At the PBEsol level, CoNiSi$_{3}$V in #160 shows a lattice constant a of 3.779 Å and a lattice constant c of 18.75 Å.

According to PBEsol, Br$_{3}$CsV in #194 (remark: not the ground state) has a theoretical gap between filled and empty levels of 0.198 eV.

According to PBEsol, CSi$_{3}$ in #156 has a density of states within about 0.4 eV of the Fermi level of 0.148 states/eV per atom.

At the LDA level, the (111) surface plane of LuMg$_{3}$ in #221 (13.0-Å-thick slab) shows a mean distance to the nearest neighbour of 3.153 Å, a distance between the film's outermost nuclei of 10.38 Å and a shortest distance between two atoms of 3.112 Å.